First-principles data

LAK on r2SCAN geometries gives an O atom (bonded to 1 In, 1 Ga and 1 Zn; 3.72 Å from the defect) at an O vacancy (charge 0; the missing O was bonded to 1 In, 1 Ga and 2 Zn; nearest metals Ga at 1.5 Å, Zn at 1.8 Å, In at 2.3 Å, Zn at 2.6 Å and Ga at 3.4 Å) in amorphous InGaZnO4 (cooled at 270 K/ps) (remark: such values missed their lab check; a learned potential made the glass; the structure isn't a minimum in HSE06; includes a lasting rearrangement of the glass) a C_Q(¹⁷O) of 4.49 MHz.